DFT results

* rhombohedral Li4CuCl5 (R3m, #160): AM05 (remark: doubtful: it includes the strain energy of another functional's geometry) formation enthalpy -1.49 eV/atom
* rhombohedral In2Ga5N7 (R3m, #160): LDA (remark: doubtful: it includes the strain energy of another functional's geometry) formation enthalpy -0.71 eV/atom
* tetragonal La2Rh4FeSb3 (P-4m2, #115): PET-OMat-S (machine-learned potential) formation enthalpy -0.72 eV/atom
* V2ReS6 (Cm): vdW-DF-C09 formation enthalpy -1.23 eV/atom
* rhombohedral Co3Al3Si (R-3m, #166): HSE06 formation enthalpy -0.37 eV/atom
* rhombohedral SrCdSSe (R3m, #160): r²SCAN formation enthalpy -1.51 eV/atom
* stannite Cu2ZnGeSe4: LDA (remark: doubtful: it includes the strain energy of another functional's geometry) formation enthalpy -0.33 eV/atom
* tetragonal Y2W (I4/mmm, #139): HSE06 formation enthalpy 0.62 eV/atom